B₄BiAsSb₂ in No. 38, (001)-plane biaxial strain: +0.8%
functional: GW (G0W0@HSE06)
calculated minimum direct band gap: 1.065 eV
median energy of optical transitions: 5.304 eV

Ti₇In₄ in No. 166, uniaxial strain ∥ [0001]: +1%, transverse dimensions constant
functional: DFT-PBEsol
mean nearest-neighbour (NN) spacing: 2.791 Å
shortest Ti–X distance (X in the first shell): 2.697 Å
distance from titanium to the furthest atom in its first coordination sphere: 3.048 Å

Zr₂CrHf₂Mn in No. 63
functional: HISS
remark: doubtful: it relaxed to a cell whose proportions differ from the given one's by over 8%
calculated band-gap energy: 0.00 eV

BaSrNi₂Zn₂Ge₄ in No. 21, under an applied pressure of 12 GPa
functional: PET-OMAD-S (machine-learned potential)
average volume per atom: 16.7 Å³ per atom